PBEsol run on LiCuAl2Se4 (space group No. 121), neutral V_{Cu}, supercell of 32 atoms (remark: doubtful) finished: cell spin magnetic moment = 0.036 μB, largest atomic spin magnetic moment = 0.019 μB
mBEEF run on Pt4Ni3Al2 (space group No. 12), Pd_{Pt} (next to 4 Al, 4 Ni and 4 Pt), 1 out of 16 (remark: doubtful: it includes the strain energy of another functional's geometry) finished: ΔE_sub = 0.19 eV
HSE06 run on Sr2Pd4GeAs3 (space group No. 21), Ba_{Sr}, 1 out of 6 finished: electronic DOS in a window of about ±0.4 eV centered on the Fermi energy = 0.414 states/eV per atom
MACE-MPA-0 (machine-learned potential) run on Ba2CaO3 (space group Immm) finished: shear modulus (VRH average) = 40.76 GPa, VRH-averaged elastic modulus E = 102.8 GPa, ν (Hill average) = 0.261, longitudinal sound velocity v_l (polycrystalline) = 4.913 km s⁻¹, polycrystalline shear wave velocity = 2.792 km s⁻¹, elastic-constant Debye temperature T_D = 345.1 K
HSE06 run on Ga2Al4As5Sb (space group No. 146), Cd_{Al} (next to 4 As), 1 out of 16 finished: calculated widest gap in the density of states around E_F = 1.391 eV, calculated energy separation between the highest filled and lowest empty states = 0.000 eV
HSE06 run on Ni2H (space group P-3m1), neutral H vacancy, 27-atom cell (remark: doubtful: the cells may be in different spin or electronic states, so their differences needn't come from the stated change) finished: electronic DOS in a window of about ±0.4 eV centered on the Fermi energy = 0.215 states/eV per atom, near-E_F spin polarization = -29.39 %, cell spin magnetic moment = 12.85 μB, largest atomic spin magnetic moment = 0.844 μB
HISS run on PtPd8Sn2 (space group Immm), (001) surface, 17.8 Å film finished: E_vac − E_F = 4.86 eV
v2-sregTM run on hcp Fe (space group P63/mmc), Cr substituting for Fe, 1 in 36 (remark: doubtful: the cells may be in different spin or electronic states, so their differences needn't come from the stated change) finished: cell spin magnetic moment = 0.802 μB
PBEsol+DMFT run on NaCa3RuO6 (space group R-3c), Mn substituting for Ru, 1 in 4 (remark: not the ground state) finished: largest paramagnetic-state d-shell local moment at long times = 2.954 μB, maximum instantaneous local moment of a d shell = 3.182 μB
HSE06 run on La2CoRhO6 (space group No. 148) (remark: doubtful: it includes the strain energy of another functional's geometry) finished: E_f = -2.34 eV/atom
LDA run on SrScCuTe3 (space group No. 11), (010) facet, d_slab = 8.4 Å finished: electron affinity χ = 3.81 eV
r2SCAN run on Ga2Al3N3P2 (space group No. 160), In_{Al} (next to 1 N), 1 out of 12 finished: unit cell dimension a = 3.409 Å, lattice constant c = 42.95 Å, ⟨d_NN⟩ at the dopant site = 2.164 Å, per-atom volume change ΔV/V_0 = 1.388 %